First-principles data

Crystal & Space group & Case & Functional & Remark & Result \\
\hline
I-doped stepped Rh(211) (one dopant atom on the Rh site 2.2 Å below the surface) & - & - & rev-vdW-DF2 & metastable, as a structure with a displaced host atom lies over 1 eV lower & signed vertical distance of I above the clean slab's top atoms -2.03 angstrom; Δr(I) relative to the lattice site 0.21 angstrom; I–Rh NN distance 2.60 angstrom; I Bader charge 0.41 e; Δr$_{max}$ (host atoms) 0.17 angstrom \\
pristine Ir(111) & - & ordered monolayer of the thiol C18H38S (R-SH → RS* + ½ H2, R = octadecyl), 5.24 molecules per nm², 1 per cell & BEEF-vdW on rev-vdW-DF2 geometries & not checked against measurements & WF of the uncoated surface 5.72 eV \\
gaseous CF3COOH & - & name: trifluoroacetic acid & r2SCAN-D4//ωB97X-D3(BJ) & not checked against measurements; the ion is at best metastable & vertical photodetachment energy of the anion 1.24 eV \\
α-quartz SiO2 & P3221 & C on O's site next to interstitial F, charge 0, spin 1/2, about C1 symmetry, nucleus: O with 2 Si at 1.61 to 1.62 Å, 2.79 Å from the atom with the most spin & r2SCAN on HSE06 geometries & - & ¹⁷O quadrupolar coupling constant C$_{Q}$ -5.05 MHz; local spin population from Voronoi analysis 0.019 electrons \\